At the hybrid DFT (HSE06) level, In2 La1 O6 Sc1 in #155 shows a calculated smallest direct gap of 4.464 eV.